Calculated properties

substitutional boron on an nickel site in a-Ni₆₀Nb₄₀, average over sites by PBEsol on r2SCAN geometries (remark: not checked against measurements; a learned potential made the glass; some hops differ from the host atom's; only 2 sites gave a value; sites were chosen for an easy hop of the host's atom) => dopant–vacancy pair binding energy, adjacent Ni vacancy, positive if attractive 0.13 eV
short-circuited IrO₂(100)/ZrO₂(001)/IrO₂(100) capacitor with O-terminated electrodes and monoclinic P21/c ZrO₂, 8 cation planes thick, clamped to the polar phase's lattice, twofold axis a along the polar phase's long axis, rutile IrO2 strained to fit the film, single domain by PBEsol with a finer k-mesh on r2SCAN+rVV10 geometries (remark: the same calculation in HSE06 missed its lab check; an electrode reconstructed) => conduction band offset from the electrode Fermi level, mean of both interfaces 1.67 eV, mean VBO of the two electrode interfaces (EF − EV) 1.96 eV